DFT results

Within r2SCAN molecular dynamics, the recoil ejection of Cl from the surface of initially bare W(110), then modified (added Cl: 14.2 per nm²) (kick along the outward normal to the Cl atom, which has 1 Cl-W bond to the surface and is outermost, 0.85 nm² cell at 0 K, one trajectory after a recoil of 4.749 eV) is found to have an atomic-sphere-projected spin magnetic moment of the chlorine at 10.28 fs into the trajectory of 0.01 μ_B, an atomic-sphere-projected spin magnetic moment of the chlorine at 22.55 fs into the trajectory of 0.07 μ_B, an atomic-sphere-projected spin magnetic moment of the chlorine at 37.29 fs into the trajectory of 0.21 μ_B, an atomic-sphere-projected spin magnetic moment of the chlorine at 55.07 fs into the trajectory of 0.32 μ_B, an atomic-sphere-projected spin magnetic moment of the chlorine at 75.74 fs into the trajectory of 0.41 μ_B and an atomic-sphere-projected spin magnetic moment of the chlorine at 102.5 fs into the trajectory of 0.46 μ_B.